{"compound": "orthorhombic WB2", "space_group": "No. 59", "method": "PBEsol", "remark": "without LO-TO splitting", "highest phonon wavenumber at q = 0 (without LO–TO splitting) [1/cm]": 791}